First-principles data

compound; symmetry; case; functional; remark; result
reaction Ti(N(CH3)2)4(g) + 2/3 Si3H8(g) → TiSi2(s) + 4 CH3NCH2(g) + 14/3 H2(g); -; -; optB88-vdW//rev-vdW-DF2; this method missed its lab check, putting depositions too far uphill; "reaction energy from total electronic energies 4.91 eV; Gibbs reaction energy at 200 °C, all gases at 1 bar each -0.11 eV; Gibbs reaction energy at 300 °C, all gases at 1 bar each -0.99 eV; Gibbs reaction energy at 400 °C, all gases at 1 bar each -1.88 eV"
adlayer of tmeda on Ni/Si-terminated NiSi(010) (axes b < a < c); -; 1.16 nm² cell, tmeda: tetramethylethylenediamine; r2SCAN+rVV10//rev-vdW-DF2; not checked against measurements; "average binding energy per adsorbate at 1.7 per nm², with negative meaning bound -1.31 eV; average binding energy per adsorbate at 2.6 per nm², with negative meaning bound -1.19 eV"
a shorted capacitor of tetragonal (P4mm) BaTiO3 (001) between Ni-ended NiAl(001) electrodes; -; 16 cation planes thick, ending in TiO2 below and BaO above, CsCl-type NiAl strained to fit the film, abrupt single-domain model, polarized toward the top interface, planes counted from the interface that the polarization points away from; r2SCAN+rVV10; not checked against measurements; "mean Bader charge per cation in cation plane 1 2.16 e; mean Bader charge per cation in cation plane 2 1.57 e; mean Bader charge per cation in cation plane 3 2.29 e; mean Bader charge per cation in cation plane 4 1.56 e; mean Bader charge per cation in cation plane 5 2.29 e; mean Bader charge per cation in cation plane 6 1.56 e"
Ir; Fm-3m; vacancy-mediated jump of one Mn solute atom into an adjacent vacant Ir site, hop length 2.72 Å, hop vector (0, 0.5, 0.5) in units of the lattice vectors a, b, c; RPBE + a wind-force scattering model; "the same calculation in r2SCAN missed its lab check; its sign is often wrong in transition metals"; electron-wind coefficient K = Z*_wind ρ for current along the jump (negative for a push along the electron flow) 27 micro-ohm cm
reactant complex of the gas-phase reaction HfCpCl3 + Si(OH)(OSiH3)3 → Hf(OSi(OSiH3)3)Cl3 + CpH; -; "singlet; second reactant: a molecular model of a lone silanol; surface modeled: silica"; r2SCAN-D4//ωB97X-D3(BJ); not checked against measurements; enthalpy minus the summed enthalpies of the isolated reactants, all at 298 K -53.8 kJ/mol
gas-phase ion-pair formation e⁻ + Sn(OMe)2 → Sn(OMe)⁺ + OCH3⁻ + e⁻; -; -; B2GP-PLYP-D3(BJ)//ωB97X-D3(BJ); not checked against measurements; 0 K thermochemical threshold energy 8.41 eV
α-quartz SiO2; -; interstitial H (H_{i}), spin-polarized, total moment 0 μB at charge state +1 and 1 μB at charge state 0; HISS; "one charge is never the lowest (negative U); one vibration describes it poorly; from an extrapolated curve; such values missed their lab check"; HR factor, q = 0, starting at the q = +1 geometry 120
amorphous 1:1:4 indium-gallium-zinc oxide; -; "Zn atom (neighbours O at 1.93, 1.98 and 2.02 Å; nearest metal Zn at 2.93 Å; 1.89 Å from the defect) with the most spin in its sphere at an O vacancy (charge +1; the missing O was bonded to 4 Zn; nearest metals Zn at 1.9 Å, Zn at 1.9 Å, Zn at 2.7 Å, Zn at 2.7 Å and Zn at 3.4 Å)"; DFT (r2SCAN); "a learned potential made the glass; it may ionize in a larger cell; this form is never the stable one in HSE06"; "Ns↑ − Ns↓ in the atom's PAW sphere 0.084 electrons; α minus β p-electron population in the atom's PAW sphere 0.065 electrons; d component of the site-projected spin magnetisation (PAW sphere) -0.006 electrons"
clean TiN(100); -; Si atom (bonded to H and 3 C) of intact adsorbed SiHMe3, adsorbed at a surface density of 0.86 × 10¹⁴ per cm²; r2SCAN on r2SCAN+rVV10 geometries; -; ground-state Bader charge of Si 2.75 e
amorphous 1:2:1 indium-gallium-zinc oxide; -; "O atom (neighbours Ga at 1.84 Å (which has 4 O), Ga at 1.89 Å (4 O), In at 2.17 Å (5 O); 2.66 Å from the defect) at an O vacancy (charge 0; the missing O was bonded to 3 Ga; nearest metals Ga at 1.6 Å, Ga at 1.6 Å, Ga at 2.4 Å, Ga at 3.2 Å and Zn at 3.4 Å), convolved with a 1 eV broadening function, energies calibrated on the observed peak of ZnO"; r2SCAN with half a core hole; "such values missed their lab check; a learned potential made the glass"; O K-edge NEXAFS peak position (5th of 5) 545.7 eV
nitrogen substituting for oxygen in amorphous indium gallium oxide with In:Ga = 1:1; -; on a threefold O site with Ga (1.84, 1.84 Å) and In (2.18 Å) neighbors in the defect-free host, Fermi energy at the conduction band edge, with respect to ½N2 and ½O2; hybrid DFT (HSE06); "a learned potential made the glass; not checked against measurements, and a related check on crystals missed; one site in one model; includes a lasting rearrangement of the glass"; E_form, charge state +1 4.87 eV
amorphous 2:1:2 indium-gallium-zinc oxide; -; Zn atom (bonded to 4 O at 1.88 to 2.12 Å), pristine, quenched model 2; DFT (r2SCAN); "such values missed their lab check; a learned potential made the glass"; "⁶⁷Zn quadrupole coupling constant (C_Q) 30.8 MHz; asymmetry ηQ of the quadrupole coupling tensor 0.57"
substitutional W at a site 1.8 Å below the Cu(100) surface; -; -; r2SCAN+rVV10 on rescaled rev-vdW-DF2 geometries; the same calculation in rev-vdW-DF2 missed its lab check on pure metals; "substitution energy of W for Cu relative to bulk W and bulk Cu 2.21 eV; energy of the impurity at this site relative to the same kind of site 5.4 Å deep (negative means more stable here) 0.01 eV"
aqueous Si-N acid hydrolysis of Si(NH2)2(OH)-NHSiH3 (SiN cluster model) with H3O⁺; -; no further explicit waters, etchant at 1 mol/L, an alternative to the lowest path found, associative path; ωB97M-V/SMD//B3LYP-D4; "this method missed its lab check; with so few waters the separated reactants lie too high, so the etchant seems too reactive; ωB97M-V's Si-N barriers are far below those from measured etch rates"; effective activation Gibbs energy at 25 °C (maximum rise above the lowest preceding minimum, reactants included) 130.6 kJ/mol
Si2N2O; Cmc21; interstitial H (H_{i}), charge 0, spin 1/2, about Cs symmetry, nucleus: H with 2 O at 2.34 to 2.44 Å and 2 N at 2.55 Å, part of the defect and with the most spin; DD-PBE0 on HSE06 geometries; this charge is never the stable one; "¹H isotropic hyperfine coupling constant 1423 MHz; ¹H dipolar hyperfine coupling T (A∥ = a_iso + 2T) -1.10 MHz; N↑ − N↓ in the atom's Voronoi cell 0.860 electrons"
zinc blende SiGe; F-43m; interstitial Zn (Zn_{i}), alloy with ordered site occupancy, spin-only moment 0 μ_B at charge state +2, 1 μ_B at charge state +1; hybrid DFT (HSE06); such energies were too low in their lab check; "photon energy of vertical emission on electron capture at charge +2, if radiative 0.92 eV; vertical optical ionization energy, electron to the conduction band, initial charge state +1 0.95 eV; vertical emission energy for radiative hole capture at charge state +1 0.14 eV; vertical photoionisation energy for hole release from charge state +2 0.17 eV"
wet-etch step in which aqueous HF cleaves the Ge-H bond of SiGe (modeled as the cluster Ge(SiH3)2F-H); -; 1 M etchant, 3 more waters treated explicitly, associative channel; PBE0-D3(BJ)/SMD//B3LYP-D4; this method missed its lab check; "G_rel of the reactant complex (RC) at 25 °C, with the infinitely separated reactants set to zero 29.7 kJ/mol; Gibbs free energy of the intermediate (adduct) relative to the separated reactants at 25 °C 42.5 kJ/mol; Gibbs free energy of TS2 (Ge–H bond cleavage with H transfer) relative to the separated reactants at 25 °C 115.3 kJ/mol; Gibbs free energy of the product complex relative to the separated reactants at 25 °C 15.1 kJ/mol"
wurtzite AlN co-doped with Mg (4.17% of cation sites) and V (2.08% of cation sites); -; fully relaxed, single Al45Mg2VN48 SQS; hybrid DFT (HSE06); -; "static dielectric constant in the c-plane, strain-clamped 8.12; κ33 (static, fixed strain) 9.76"
O2 molecule at an interstitial site in amorphous InGaZnO with an In:Ga:Zn ratio of 1:4:1; -; cavity-adjacent position occupied in the 0 charge state by spin-triplet O2, both O atoms uncoordinated by metal; DD-PBE0; "a learned potential made the glass; not checked against measurements, and a related check on crystals missed; one site in one model"; effective Hubbard correlation energy U of the defect 0.34 eV
complex of MoCl3I with AlClI2 formed when MoCl4 and AlI3 exchange ligands in the gas phase; -; triplet state; r2SCAN-D4//ωB97X-D3(BJ); not checked against measurements; enthalpy minus the summed enthalpies of the isolated reactants, all at 298 K -86.9 kJ/mol
gaseous Ti(SiH3)Cl3; -; name: trichloro(silyl)titanium; ωB97M-V without VV10//ωB97X-D3(BJ); -; μ 0.26 D
amorphous Al2O3 film on amorphous InGaZn4O7; -; mean line of the regular In atoms inside the amorphous InGaZn4O7 in a stack; PBEsol ΔSCF on HSE06 geometries; one small model of the interface; EB(In 3d, solid, from a-InGaZn4O7 VBM) − EB(In 3d, InCl3 gas, from E_vac) -9.91 eV
fluorinated monoclinic HfO2(-111), with 18.3 F per nm²; -; reaction Hf* + 4 F* + 2 SiH4(g) → Hf vacancy + HfH2F2(g) + 2 SiH3F(g) at a top Hf atom (originally bonded to already come out onto the surface, 6.3 Å from its site, and has 6 F), in a rebuilt form of the surface, 1.31 nm² cell; HSE06-D3(BJ)//r2SCAN+rVV10; "r2SCAN+rVV10 missed its lab check on which materials etch; the surface has many rebuilt forms, and lower ones may exist; the surface is metastable, as it has a lower form"; energy change of the overall reaction per etched atom 4.75 eV
Ge(100)-(2×1), with one OH and one H on each dimer, and every OH on the same side of the row; -; gain peak (mostly the antisymmetric deformation of CH3 bonded to Si) in the infrared difference spectrum (after less before, reacting groups only, field normal to the surface, 20 cm-1 line width) of the step O-H* + SiMe3(NMe2) → O-SiMe3* + HNMe2, 1.3 nm² cell; r2SCAN+rVV10; "not checked against measurements; this method's intensities are noisy on Si and Ge, and weak ones by twofold or more; the product may have lower forms"; IR intensity gained per cell (single-line equivalent at equal height) 2.8 km/mol